Calculated properties

Calculations on SrCaPtCu (F-43m, No. 216) with PET-MAD-S 1.6 (machine-learned potential) yield an energy of formation of -0.42 eV per atom.
Calculations on CaPdAl6 (P4/mmm, No. 123) with LAK yield an energy of formation of -0.36 eV per atom.
Calculations on ZrTaC (C2/m, No. 12) with r²SCAN yield an energy of formation of -0.66 eV per atom.
With optB86b-vdW, we obtain for NaLiBe2Sb2 (P-3m1) an energy of formation of -0.20 eV per atom.